When CaWO4 (space group I41/a) (+1% uniaxial strain along [001]) is calculated with DFT-r2SCAN, the static dielectric constant is 10. Experimentally, unstrained CaWO4 (I41/a) has a static permittivity of 10 (ceramic, microwave frequency, sintered 1150 C).
We ran DFT-PBEsol on InB$_4$PSbAs$_3$ (space group P1) and found that its static dielectric constant is 14.
We ran DFT-PBEsol on zinc hafnium oxide (Zn$_6$HfO$_8$) (space group Fm$\bar{3}$m) (remark: doubtful: two programs disagree under PBEsol) and found that its static dielectric constant is 25.
We ran DFT-PBEsol on MgCd$_3$Se$_3$S (space group R3m) (remark: doubtful) and found that its static dielectric constant is 10.